r2SCAN+D3(BJ)-ATM predicts that SrCaO2 (space group Pnma) has an energy of formation of -3.04 eV/atom.